compound; space group; system; method; remark; result
Sr3Al2Sn2; #71; r2SCAN-relaxed structure, a < b < c; LAK; -; ballistic-limit conductance per cross-sectional area, current crossing the (111) plane 0.199 ×10¹⁵ S/m²
amorphous In-Ga-Zn oxide (In:Ga:Zn = 10:1:1); -; "O atom (bonded to 2 In and 1 Ga; 2.96 Å from the defect) at an O vacancy holding one H (charge -1; as H on metal; the missing O was bonded to 2 In and 1 Ga; nearest metals Ga at 2.0 Å, In at 2.7 Å, In at 3.0 Å, In at 3.1 Å and In at 3.4 Å)"; LAK on r2SCAN geometries; "such values missed their lab check; a learned potential made the glass; it may ionize in a larger cell; metals trap two of the electrons, and in HSE06 such forms are almost never as stable as charge +1; includes a lasting rearrangement of the glass"; nuclear quadrupole coupling constant C_Q of ¹⁷O 4.61 MHz